Ti72Si18C10 as a non-crystalline solid, melt-quenched by PBEsol (remark: a learned potential made the glass) -> characteristic distance from C to its nearest C neighbour 3.34 Å, typical C→Si NN distance 3.25 Å, typical C→Ti NN distance 2.06 Å, characteristic distance from Si to its nearest Si neighbour 3.03 Å, typical Si→Ti NN distance 2.51 Å, characteristic distance from Ti to its nearest Ti neighbour 2.68 Å